First-principles data

## Bi2 Mg1 Pt2 Ti1 [I-42d]
HSE06 results
calculated band gap including spin-orbit coupling: 0.07 eV

## B4 Mn1 Nb1 [Pbam]
r2SCAN results
niobium electric field gradient (V<sub>zz</sub>): 2.72 ×10²¹ V/m²
(V<sub>xx</sub> − V<sub>yy</sub>)/V<sub>zz</sub> at the Nb site: 1
modulus of the niobium nuclear quadrupole coupling e²Qq/h: 21.1 MHz
highest Nb NQR frequency: 3.21 MHz
manganese electric field gradient (V<sub>zz</sub>): -2.57 ×10²¹ V/m²
(V<sub>xx</sub> − V<sub>yy</sub>)/V<sub>zz</sub> at the Mn site: 0.03

## F8 La1 Sr2 [Immm]
HSE06 results
calculated E<sub>gap</sub>: 2.47 eV

## Ni1 Rh1 Sn4 [P4/mmm]
r2SCAN results
average interband ε₂ between 800 and 2500 nm: 26